Calculations on an In atom (bonded to 6 O at 2.05 to 2.35 Å) in amorphous InGaZnO4 with a low mass density of 5.53 g cm⁻³ (quenched sample no. 5, free of defects) with LAK on r2SCAN geometries (remark: such values missed their lab check, which had only other elements; a learned potential made the glass) yield a QCC C_Q for In-115 of -148 MHz.